Computed values

Hg2Cd3STe4(010) (P1, triclinic), t_film = 9.0 Å
functional: r²SCAN+SOC
remark: doubtful: it includes the strain energy of another functional's geometry
surface energy: 0.22 J/m2

Ga3Pd(100) (Cmcm, orthorhombic), t_film = 6.8 Å
functional: PET-MAD-S 1.6 (machine-learned potential)
surface energy: 0.92 J/m2

NiPd2Pt3Co4(110) (P4/mmm, tetragonal), t_film = 7.5 Å
functional: HSE
remark: doubtful: it includes the strain energy of another functional's geometry
surface energy: 1.64 J/m2

gadolinium disulfide(001) (P21/c, monoclinic), t_film = 11.6 Å
functional: r²SCAN
surface energy: 0.82 J/m2

Nb11Ta(001) (Immm, orthorhombic), t_film = 4.9 Å
functional: GGA-PBEsol
surface energy: 2.48 J/m2

La3GeS2(010) (Immm, orthorhombic), t_film = 8.9 Å
functional: r²SCAN
surface energy: 0.68 J/m2

copper cadmium germanium sulfide(100) (I-42m, tetragonal), t_film = 13.6 Å
functional: SG4
remark: doubtful: it includes the strain energy of another functional's geometry
surface energy: 0.77 J/m2

vanadium metal(10-11) (Im-3m, cubic), t_film = 10.2 Å
functional: GGA-PBEsol
surface energy: 2.66 J/m2
experiment: V (bcc, Im-3m): mean surface energy = 2.5 J/m²

Al2Ru(100) (Fddd, orthorhombic), t_film = 5.9 Å
functional: HSE
remark: doubtful: it includes the strain energy of another functional's geometry
surface energy: 2.60 J/m2

PtHg (P4/mmm), (110) surface, 8.4 Å film
functional: GGA-PBEsol
surface energy: 1.12 J/m2

D019 Ir3W(0001), t_film = 8.8 Å
functional: GGA-PBEsol
surface energy: 3.00 J/m2

D024 Pt3Ti(0001) (P63/mmc, hexagonal), t_film = 15.7 Å
functional: PET-OMat-S (machine-learned potential)
surface energy: 1.70 J/m2

Al2CuRu(110) (Fm-3m, cubic), t_film = 6.3 Å
functional: r²SCAN+SOC
remark: doubtful: it includes the strain energy of another functional's geometry
surface energy: 1.57 J/m2

ZnRuLa(10-10) (P-62m, hexagonal), t_film = 6.0 Å
functional: PET-MAD-S 1.6 (machine-learned potential)
surface energy: 1.11 J/m2

ordered In0.5Ga0.5P(11-20) (R-3m, rhombohedral), t_film = 6.0 Å
functional: MACE-MPA-0 (machine-learned potential)
surface energy: 0.57 J/m2

HgGaSbTe (R3m), (11-20) surface, 4.4 Å film
functional: HSE
remark: doubtful: it includes the strain energy of another functional's geometry
surface energy: 0.22 J/m2